Calculated properties

r2SCAN gives tetragonal ScAuGa₂ (No. 123) an elastic tensor component C11 of 160 GPa, an elastic tensor component C12 of 81.0 GPa, an elastic tensor component C13 of 69.8 GPa, an elastic tensor component C33 of 163 GPa, an elastic tensor component C44 of 52.8 GPa and an elastic tensor component C66 of 54.5 GPa.
r²SCAN shifted to the HSE06 gap predicts that monoclinic LiCdPuO₅ (No. 15) has a direct optical absorption onset E_onset at 1 μm⁻¹ of 2.99 eV, a theoretical absorption onset energy minus bandgap of 0.18 eV, a direct optical absorption onset E_onset at 10 μm⁻¹ of 3.22 eV, an α_direct at λ = 589 nm of 0.00 per μm and a η_max of an ideal 0.5 μm thick solar cell (direct transitions only) of 4.8 %.
r2SCAN gives hexagonal AcNi₃Cu₂ (No. 191) a Vzz at the Ac nucleus of 21.4 ×10²¹ V/m², a ηQ(Ac) of 0.00, a Vzz at the Ni nucleus of -3.75 ×10²¹ V/m², a ηQ(Ni) of 0.71, a Ni NQCC (absolute value) of 14.7 MHz and a highest Ni NQR frequency of 7.93 MHz.
r²SCAN shifted to the HSE06 gap predicts that CTA (CsTiO(AsO₄)) has a direct optical absorption onset E_onset at 1 μm⁻¹ of 4.74 eV, a theoretical absorption onset energy minus bandgap of 0.00 eV, a direct optical absorption onset E_onset at 10 μm⁻¹ of 4.79 eV, an α_direct at λ = 589 nm of 0.00 per μm and a η_max of an ideal 0.5 μm thick solar cell (direct transitions only) of 0.0 %.
r²SCAN+U predicts that AgCr(PO4)2 (P-1) has an average Bader charge of Ag of 1.10 e, an average Bader charge of Cr of 2.18 e, an average Bader charge of P of 3.88 e and an average Bader charge of O of -1.38 e.
r2SCAN predicts that Sc5Co2Au (I4/mcm) has a lightness (L*) of 80, an a* value of 2, a b* value of 2 and a CIELAB chroma of 2.
HSE06 gives rhombohedral Na₄Dy₃PuS₈ (No. 166) (remark: 4f levels left out) a theoretical band gap of 2.34 eV.
r2SCAN predicts that tetragonal CoGa₂S₄ (No. 121) has an electron eff. mass (ab plane) of 3.7 mₑ and an electron effective mass along [001] of 2.2 mₑ.